Computed values

[GGA-PBEsol] Ga-Al compound GaAl (C2/m, monoclinic), (100)-oriented surface, 14.2 Å thick film (remark: doubtful: the k-mesh, or the interpolation on it, may be too coarse): mean density of states in a window of roughly ±0.2 eV centred on E_F = 0.320 states/eV per atom
[r²SCAN] CrB-type calcium monosilicide (001) (Cmcm, orthorhombic), 13.5 Å thick film: mean density of states in a window of roughly ±0.2 eV centred on E_F = 0.187 states/eV per atom
[GGA-PBEsol] EuGe2-type calcium disilicide (11-20), 9.7 Å thick film: mean density of states in a window of roughly ±0.2 eV centred on E_F = 0.272 states/eV per atom
[r²SCAN] Th-Rh-Ga compound ThRhGa (P-62m, hexagonal), (10-10)-oriented surface, 18.4 Å thick film: mean density of states in a window of roughly ±0.2 eV centred on E_F = 0.643 states/eV per atom
[GGA-PBE] hafnium nickel gallium arsenide (HfNi2GaAs) (I4mm, tetragonal), (100)-oriented surface, 5.7 Å thick film: mean density of states in a window of roughly ±0.2 eV centred on E_F = 0.600 states/eV per atom
[GGA-PBE] Rh, (111) film, about 9 Å thick, with Co for the outermost Rh (remark: doubtful): mean density of states in a window of roughly ±0.2 eV centred on E_F = 1.505 states/eV per atom
[GGA-PBEsol] GeSiW, film with its surfaces parallel to the (110) planes, approximately 9 Å thick, with Sn on the outermost Ge sites: mean density of states in a window of roughly ±0.2 eV centred on E_F = 0.714 states/eV per atom
[r²SCAN] Ge2HfSi2Ti (100) (C2, monoclinic), 4.4 Å thick film: mean density of states in a window of roughly ±0.2 eV centred on E_F = 0.586 states/eV per atom
[GGA-PBEsol] gallium bismuthide (100) (P4/nmm, tetragonal), 9.3 Å thick film: mean density of states in a window of roughly ±0.2 eV centred on E_F = 0.406 states/eV per atom
[GGA-PBEsol] CN2Ti2Zr (I4/mmm, tetragonal): mean density of states in a window of roughly ±0.2 eV centred on E_F = 0.380 states/eV per atom, shear modulus (VRH average) = 187.0 GPa, modulus of elasticity (Hill average) = 454.4 GPa, elastic stiffness c11 = 482.8 GPa, elastic stiffness c12 = 164.4 GPa, elastic stiffness c13 = 118.6 GPa
[GGA-PBE] CoNiGeSi (Pmn21), (010) surface, 10.5 Å film: mean density of states in a window of roughly ±0.2 eV centred on E_F = 0.757 states/eV per atom
[r²SCAN] B20 PtAl (P213), (001) surface, 4.9 Å film: mean density of states in a window of roughly ±0.2 eV centred on E_F = 0.491 states/eV per atom
[GGA-PBE] Ru2PtCoAl2 (P4mm), (110) surface, 6.2 Å film: mean density of states in a window of roughly ±0.2 eV centred on E_F = 1.003 states/eV per atom, spin polarization near E_F = -3.46 %, largest single-site spin moment (m_max) = 1.460 Bohr magnetons
[GGA-PBE] tantalum vanadium phosphide (TaVP2) (Imm2, orthorhombic), (100)-oriented surface, 6.4 Å thick film: mean density of states in a window of roughly ±0.2 eV centred on E_F = 0.793 states/eV per atom
[DFT-LDA] strontium manganese oxide (Sr2MnO4), film with its surfaces parallel to the (001) planes, approximately 12 Å thick, with Pb on the outermost Sr sites: mean density of states in a window of roughly ±0.2 eV centred on E_F = 0.172 states/eV per atom, spin polarization near E_F = 84.15 %, largest single-site spin moment (m_max) = 2.587 Bohr magnetons
[r²SCAN] ruthenium palladium nickel germanide (RuPd2NiGe2) (P-4m2, tetragonal), (001)-oriented surface, 12.8 Å thick film: mean density of states in a window of roughly ±0.2 eV centred on E_F = 0.819 states/eV per atom